gas-phase formation of Mo(PH2)Cl4 and HCl from MoCl5 and PH3 by protonolysis
functional: PBE0-D3(BJ)//ωB97X-D3(BJ)
remark: the same calculation in ωB97M-V missed its lab check on transition metals' reaction enthalpies
enthalpy change from reactants to products at 298 K: 7.8 kJ mol⁻¹

gas-phase formation of MoClI3 and HCl from MoCl2I2 and HI by protonolysis
functional: CCSD(T)//ωB97X-D3(BJ)
remark: the same calculation in ωB97M-V missed its lab check on transition metals' reaction enthalpies
enthalpy change from reactants to products at 298 K: -16.4 kJ mol⁻¹

gas-phase reaction of WCl6 with Al(N(CH3)2)3 giving W(N(CH3)2)Cl5 and Al(N(CH3)2)2Cl by ligand exchange
functional: PBE0-D3(BJ)//ωB97X-D3(BJ)
remark: not checked against measurements
enthalpy change from reactants to products at 298 K: -117.4 kJ mol⁻¹

bimolecular gas-phase exchange SiF4 + SiCl4 → SiClF3 + SiCl3F
functional: CCSD(T)//ωB97X-D3(BJ)
remark: not checked against measurements
enthalpy change from reactants to products at 298 K: 5.0 kJ mol⁻¹

gas-phase formation of BBr2OCH(CH3)2 and HBr from BBr3 and CH3CH(CH3)OH by protonolysis
functional: r2SCAN-D4//ωB97X-D3(BJ)
enthalpy change from reactants to products at 298 K: -82.3 kJ mol⁻¹

bimolecular gas-phase exchange TiHCl3 + SiH4 → TiH2Cl2 + SiH3Cl
functional: PW6B95-D3(BJ)//ωB97X-D3(BJ)
remark: not checked against measurements
enthalpy change from reactants to products at 298 K: 111.6 kJ mol⁻¹

gas-phase formation of Sn(CH3S)Cl3 and HCl from SnCl4 and CH3SH by protonolysis
functional: PW6B95-D3(BJ)//ωB97X-D3(BJ)
enthalpy change from reactants to products at 298 K: 10.2 kJ mol⁻¹

the gas-phase ligand exchange WOF4 + SiH(CH3)3 → WH(O)F3 + SiF(CH3)3
functional: ωB97M-V//ωB97X-D3(BJ)
remark: not checked against measurements
enthalpy change from reactants to products at 298 K: -24.9 kJ mol⁻¹
ΔG_rxn (100 °C, 1 bar): -31.1 kJ mol⁻¹
ΔG_rxn (200 °C, 1 bar): -32.8 kJ mol⁻¹
ΔG_rxn (300 °C, 1 bar): -34.5 kJ mol⁻¹
ΔG_rxn (400 °C, 1 bar): -36.2 kJ mol⁻¹

bimolecular gas-phase exchange InCl3 + SiH(CH3)3 → InHCl2 + SiCl(CH3)3
functional: CCSD(T)//ωB97X-D3(BJ)
remark: not checked against measurements
enthalpy change from reactants to products at 298 K: -21.1 kJ mol⁻¹

gas-phase ligand exchange Co(Me-amd)2 + SiH2Cl2 → Co(Me-amd)Cl + SiH2ClN(C(CH3)(NCH3))(CH3), Me-amd: N,N'-dimethylacetamidinate
functional: PBE0-D3(BJ)//ωB97X-D3(BJ)
remark: not checked against measurements
enthalpy change from reactants to products at 298 K: -27.1 kJ mol⁻¹

bimolecular gas-phase exchange SiH2I2 + SiCl4 → SiHClI2 + SiHCl3
functional: r2SCAN-D4//ωB97X-D3(BJ)
remark: not checked against measurements
enthalpy change from reactants to products at 298 K: -0.6 kJ mol⁻¹

the gas-phase protolysis Al(C2H5)3 + HBr → Al(C2H5)2Br + C2H6
functional: CCSD(T)//ωB97X-D3(BJ)
enthalpy change from reactants to products at 298 K: -184.7 kJ mol⁻¹

the gas-phase ligand exchange SiF4 + Si(CH3)3(N(CH3)2) → SiF3N(CH3)2 + SiF(CH3)3
functional: PBE0-D3(BJ)//ωB97X-D3(BJ)
remark: not checked against measurements
enthalpy change from reactants to products at 298 K: -32.7 kJ mol⁻¹

gas-phase formation of W(CH3CH2O)Cl5 and HCl from WCl6 and CH3CH2OH by protonolysis
functional: PBE0-D3(BJ)//ωB97X-D3(BJ)
remark: the same calculation in ωB97M-V missed its lab check on transition metals' reaction enthalpies
enthalpy change from reactants to products at 298 K: -58.9 kJ mol⁻¹

bimolecular gas-phase exchange GaF3 + SiCl4 → GaClF2 + SiCl3F
functional: CCSD(T)//ωB97X-D3(BJ)
remark: not checked against measurements
enthalpy change from reactants to products at 298 K: -88.8 kJ mol⁻¹

gas-phase formation of ZrClI3 and HCl from ZrCl2I2 and HI by protonolysis
functional: ωB97M-V//ωB97X-D3(BJ)
remark: this method missed its lab check on transition metals' reaction enthalpies
enthalpy change from reactants to products at 298 K: 16.2 kJ mol⁻¹
ΔG_rxn (100 °C, 1 bar): 19.9 kJ mol⁻¹
ΔG_rxn (200 °C, 1 bar): 21.2 kJ mol⁻¹
ΔG_rxn (300 °C, 1 bar): 22.5 kJ mol⁻¹
ΔG_rxn (400 °C, 1 bar): 23.9 kJ mol⁻¹

the gas-phase protolysis SiH(CH3)2(OH) + H2O → SiH(CH3)(OH)2 + CH4
functional: CCSD(T)//ωB97X-D3(BJ)
enthalpy change from reactants to products at 298 K: -113.7 kJ mol⁻¹

gas-phase protolysis V(N(CH3)2)4 + CH3OH → V(N(CH3)2)3(CH3O) + HN(CH3)2
functional: r2SCAN-D4//ωB97X-D3(BJ)
remark: the same calculation in ωB97M-V missed its lab check on transition metals' reaction enthalpies
enthalpy change from reactants to products at 298 K: -41.5 kJ mol⁻¹

the gas-phase ligand exchange MoOF4 + Al(C2H5)3 → MoO(C2H5)F3 + Al(C2H5)2F
functional: PW6B95-D3(BJ)//ωB97X-D3(BJ)
remark: not checked against measurements
enthalpy change from reactants to products at 298 K: -102.5 kJ mol⁻¹

gas-phase formation of Hf(CH3O)3(PH2) and CH3OH from Hf(CH3O)4 and PH3 by protonolysis
functional: r2SCAN-D4//ωB97X-D3(BJ)
remark: the same calculation in ωB97M-V missed its lab check on transition metals' reaction enthalpies
enthalpy change from reactants to products at 298 K: 108.3 kJ mol⁻¹

the gas-phase ligand exchange WH2Br3 + BH3 → WH3Br2 + BH2Br
functional: PW6B95-D3(BJ)//ωB97X-D3(BJ)
remark: not checked against measurements; strong spin-orbit coupling is left out
enthalpy change from reactants to products at 298 K: 30.1 kJ mol⁻¹

the gas-phase insertion AlH(CH3)2 + GeH2 → AlH(GeH2CH3)(CH3)
functional: CCSD(T)//ωB97X-D3(BJ)
enthalpy change from reactants to products at 298 K: -169.7 kJ mol⁻¹

gas-phase formation of SiF(NH2)3 and HF from SiF2(NH2)2 and NH3 by protonolysis
functional: r2SCAN-D4//ωB97X-D3(BJ)
enthalpy change from reactants to products at 298 K: 94.6 kJ mol⁻¹

the gas-phase oxidative addition CuCp + CH4 → CuH(CH3)Cp
functional: PBE0-D3(BJ)//ωB97X-D3(BJ)
remark: the same calculation in ωB97M-V missed its lab check on transition metals' reaction enthalpies; a species has a lower, rearranged form; a species is a high-lying triplet, not what would really form
enthalpy change from reactants to products at 298 K: 225.6 kJ mol⁻¹